compound  space group  theory  remark  bulk over shear modulus  longitudinal sound speed [km/s]  transverse sound speed [km/s]  mean sound speed [km/s]  Debye temperature [K]  minimum lattice thermal conductivity [W/(m K)]
HfNCl  R-3m  r2SCAN+rVV10  -  2.14  3.57  1.91  2.14  248  0.62
Ba5Ge3F  I4/mcm  r2SCAN  metallic, and in good metals electrons carry most of the heat  1.73  3.23  1.85  2.05  189  0.37
K2UBr5  #62  r2SCAN+U  -  1.76  2.64  1.50  1.67  155  0.31
Fe3N  #20  r2SCAN  metallic, and in good metals electrons carry most of the heat  2.26  6.14  3.24  3.62  492  1.5